## antiperovskite ZnMn3C
DFT (PBE) results
length of lattice vector a: 3.869 Å
ρ_calc: 6.944 g/cm3
⟨dNN⟩: 2.095 Å
expt.: a = 3.92 Å (perovskite)

## ScLaO3 (P6_3/mmc), under uniaxial strain of +2% in the [0001] direction
DFT (PBEsol) results
length of lattice vector a: 3.713 Å
cell parameter along the c axis: 12.47 Å
ρ_calc: 5.172 g/cm3
⟨dNN⟩: 2.133 Å
distance from scandium to the closest atom in its first coordination shell: 2.041 Å
d_max from Sc to its first coordination shell: 2.144 Å
expt.: unstrained ScLaO3 (perovskite, Pnma): density = 5.786 g/cm³ (from unit-cell volume)

## Ga2NiLa (Cmmm), pressure: 12 GPa
DFT (PBEsol) results
length of lattice vector a: 4.058 Å
lattice parameter b: 16.97 Å
cell parameter along the c axis: 4.014 Å
ρ_calc: 8.097 g/cm3
⟨dNN⟩: 2.523 Å
distance from lanthanum to the closest atom in its first coordination shell: 3.078 Å

## CoB (Cmcm)
DFT (PBE) results
length of lattice vector a: 2.861 Å
lattice parameter b: 7.191 Å
cell parameter along the c axis: 3.036 Å
ρ_calc: 7.419 g/cm3
⟨dNN⟩: 1.959 Å
distance from boron to the closest atom in its first coordination shell: 1.842 Å
expt.: CoB (orthorhombic, Pnma): density = 7.25 g/cm³